- sphalerite-type AlN with B and Gd occupying 8.33% and 8.33% of the cation sublattice, respectively, fully relaxed, single Al$_{40}$B$_{4}$Gd$_{4}$N$_{48}$ SQS: HSE06 on r²SCAN+rVV10 geometries (remark: not checked against measurements; 4f levels left out) VBM relative to wurtzite, aligned at the anions -0.17 eV, conduction band edge position relative to the wurtzite conduction band edge, aligned at the anions -0.82 eV
- amorphous In-Zn-O with In:Zn = 1:3, 13 O atoms (those within 4 Å of the defect) at an O vacancy holding one H (charge -1; as H on metal; the missing O was bonded to 2 In and 1 Zn; nearest metals Zn at 1.9 Å, In at 2.1 Å, In at 2.2 Å, Zn at 2.6 Å and Zn at 2.9 Å): r2SCAN (remark: not checked against measurements; a learned potential made the glass; it may ionize in a larger cell; metals trap two of the electrons, and in HSE06 such forms are almost never as stable as charge +1; without the cell's charged background, about 0.2 eV higher per unit of positive charge) initial-state contribution to the mean oxygen 1s binding-energy shift from the same atoms in the absence of the defect -0.01 eV
- Mg3CdTe4 (P-43m), B on Cd's site, an ordered alloy: HSE06 (remark: spin-orbit coupling matters here, and is left out; the host's gap may be too narrow; this method missed its lab check) (+1/−1) thermodynamic transition level above the valence band edge 2.32 eV, (+1/−1) thermodynamic transition level below the conduction band edge 0.43 eV
- interstitial H near the Al$_{2}$O$_{3}$/Ge(001) interface, 0.3 Å into the Ge from interface 2, the lower (001) face of Ge against Al2O3, bonded to 1 O at charge +1, bonded to 1 O at charge -1: HISS (remark: one site in one model; one charge is only metastable; its rebonding leaves an atom further out short of a bond; the same calculation in HSE06 missed its lab check) ε(+1/0) − E$_{VBM}$, Ge 2.54 eV
- LaAlO$_{3}$ with an amorphous structure, reaction La-O + HCl → La-Cl + H-O of one molecule with one La-O bond, at a 2.6 Å bond chosen for low product energy, attacked La: 7 O, leaving O: 4 La at 97°, 113° and 126° to the bond: PBE0-D3(BJ) on r²SCAN+rVV10 geometries (remark: a learned potential made the glass; the molecule falls apart with no barrier) calculated E$_{g}$(Γ) of the product cell 6.23 eV
- ZnF$_{2}$ (110) surface, reaction Zn* + 2 F* + 2 CH3COOH(g) → Zn vacancy + Zn(CH3COO)2(g) + 2 HF(g) at a top Zn atom (originally bonded to 5 F), 1.65 nm² surface cell: rev-vdW-DF2//r²SCAN+rVV10 (remark: r2SCAN+rVV10 missed its lab check on which materials etch) net reaction energy per atom removed 2.71 eV
- vanadium aluminum carbide (P6$_{3}$/mmc, hexagonal), interstitial silver (Ag$_{i}$): r2SCAN (remark: not checked against measurements) heat of solution of Ag from bulk silver 3.97 eV
- TaB2 (P6/mmm), Ge migration by the vacancy mechanism, on Ta's site, paired with a vacancy of Ta: r2SCAN (remark: not checked against measurements; the ideal crystal is unstable in this method; activation energies built on it missed their lab check) E$_{m}$ in the (001) plane 4.51 eV, upper bound on the barrier to 3D long-range migration, E$_{m}$ 7.99 eV, highest saddle-point energy for solute jumps, relative to the most stable solute–vacancy pair 0.74 eV
- wet-etch reaction in which HF in water breaks the Si-Si bond of silicon modeled as a SiH(SiH$_{3}$)$_{2}$-SiH$_{3}$ cluster, no further explicit solvent waters, etchant at 1 M, direct pathway, no adduct: PBE0-D3(BJ)/SMD//B3LYP-D4 (remark: this method missed its lab check) free energy of activation ΔG$_{act}$ (25 °C, max. rise from reactants or any prior minimum) 190.3 kJ/mol, log10 k (Eyring, per bond, k in s⁻¹, 25 °C, 1 M etchant) -20.5
- pristine Pt(111), Cl atom (in AlCl2; bonded to Al) of the adsorbed product of the step AlCl3 → AlCl2* + Cl*, surface coverage 0.94 nm⁻²: r²SCAN+rVV10 (remark: the program warned about the relaxation's electronic state; the product may have lower forms) Cl–Al bond length 2.09 Å, z coordinate relative to the highest non-hydrogen atom of the slab without adsorbate 3.7 Å
- gas-phase protolysis Cu(hfac)(vtms) + HI → Cu(vtms)I + Hhfac, Hhfac: hexafluoroacetylacetone (enol), hfac: hexafluoroacetylacetonate, vtms: vinyltrimethylsilane, SiC5H12: PW6B95-D3(BJ)//ωB97X-D3(BJ) (remark: the same calculation in ωB97M-V missed its lab check on transition metals' reaction enthalpies) enthalpy change of the reaction at 298 K -13.6 kJ/mol
- adsorbed CH$_{3}$CCHC on Ir(100): rev-vdW-DF2 (remark: this method missed its lab check) ΔE$_{form}$ (ref. CH$_{4}$(g) and H$_{2}$(g)) 3.00 eV